First-principles data

compound, system, method, remark, reaction enthalpy at 298 K [eV]
reaction Cu(acac)2(g) + O3(g) → Cu(s) + Hacac(g) + CH3C(O)CHO(g) + CH2CO(g) + O2(g), "Hacac: acetylacetone (enol), acac: acetylacetonate", ωB97M-V with measured sublimation enthalpies, this method missed its lab check, -2.04